Computed values

[DFT-r2SCAN] one sulfur atom introduced into the amorphous Ta2N structure, in one cell, at the most stable site, with nearby atoms Ta 2.38, Ta 2.39, Ta 2.41, Ta 2.47, Ta 2.53, Ta 2.62, Ta 2.93 Å away (remark: a most stable site has a host atom moved to another place, and a lower one may have been missed; a learned potential made the glass): vibrational frequency of S in the fixed host (lowest of three modes) = 249 cm⁻¹, vibrational frequency of S in the fixed host (middle of three modes) = 358 cm⁻¹, vibrational frequency of S in the fixed host (highest of three modes) = 452 cm⁻¹